First-principles data

When ScSb in P6_3/mmc, No. 194 (initial structure: wurtzite) is calculated with SevenNet-0 (machine-learned potential), the bulk modulus is 53 GPa. Measurements on ScSb (Fm-3m) find a bulk modulus of 58 GPa. When Ti4NbMoNi2 in P4/mmm is calculated with HSE06, the elastic constant C33 is 261.9 GPa, the elastic constant C44 is 51.45 GPa, the Poisson's ratio (Hill average) is 0.354, the longitudinal speed of sound in a polycrystal is 5.789 km/s, the transverse speed of sound in a polycrystal is 2.754 km/s and the elastic Debye temperature is 374.9 K. We ran r²SCAN on Pd5PbP in P4/mmm and found that its computed band gap is 0.0 eV. When MgSc2SiSe6 in R-3 is calculated with PBEsol, the volume is 22 Å³/atom. We ran r²SCAN on Nb2AlN in P6_3/mmc, No. 194 and found that its lattice constant a is 2.986 Å, its lattice constant c is 14.45 Å, its density is 6.753 g/cm³, its mean distance to the nearest neighbour is 2.356 Å, its shortest distance from N to its first shell of neighbours is 2.196 Å and its longest distance from N to its first shell of neighbours is 2.196 Å. When CrTe3 in P21/m is calculated with rev-vdW-DF2, the energy of formation is 0.0 eV/atom. When GaAl4BAs6 in P3m1, No. 156 is calculated with PET-OMAD-S (machine-learned potential), the shear modulus (Hill average) is 39.30 GPa, the Young's modulus (Hill average) is 99.97 GPa, the elastic constant C11 is 127.4 GPa, the elastic constant C12 is 46.98 GPa, the elastic constant C13 is 38.81 GPa and the elastic constant C33 is 153.9 GPa. We ran v2-sregTM on SrFe2Se4 in I4/m, No. 87 (+1.6% (001) biaxial strain) and found that its density of states within about 0.2 eV of the Fermi level is 0.803 states/eV per atom, its spin polarisation near the Fermi level is 27.83 % and its largest spin moment on one atom is 1.922 μB. When WPd2Ag in P4/mmm, No. 123 (pressurized to 16 GPa) is calculated with HSEsol, the computed band gap is 0.0 eV. We ran PBEsol on SrCoPdO6 in P-31m, No. 162 (-2% strain applied along the [0001] axis) and found that its volume is 13 Å³/atom. We ran r²SCAN+rVV10 on MnGaSi in Pnma, No. 62 (remark: doubtful) and found that its hole mass (harmonic mean over directions) is 1.173 m_e. We ran r²SCAN on a sheet of Sb2S3 and found that its mean distance to the nearest neighbour is 2.488 Å, its lattice constant a is 3.796 Å and its mean distance from the S site to its first shell of neighbours is 2.826 Å.